Simulation summary

With DFT (r2SCAN), we obtain for the hcp Ru(0001) / B20 PdAl(001) junction (bottom-to-top order, 15:4 surface-cell match, maximum strain 1%, 7° twist between close-packed rows of successive crystals) (remark: an idealized interface) a Bader charge per area on the lower Ru (positive = electron loss) of -4.2 e/nm² and an upper-PdAl net Bader charge per unit area of 4.2 e/nm².